When Ga,Nb-codoped polar orthorhombic ZrO2 (Pca2₁) with 6.25% Ga and 6.25% Nb on the cation sites (stress-free, one quasi-random Zr28Ga2Nb2O64 cell, lowest unconstrained path found for polarization reversal in 32 formula units) is calculated with DFT-r2SCAN (remark: not checked against measurements), the barrier height for polarization switching is 13.1 meV per formula unit.
When Hf0.5Zr0.5O2 (Pca2₁) doped with Si at 6.25% of the cation sublattice (stress-free, one quasi-random Hf15Zr15Si2O64 cell, uniform polarization reversal through the tetragonal structure) is calculated with r²SCAN+rVV10 (remark: not checked against measurements; the path passes a structure below both polar states; the tetragonal structure is distorted), the barrier height for polarization switching is 13.7 meV per formula unit.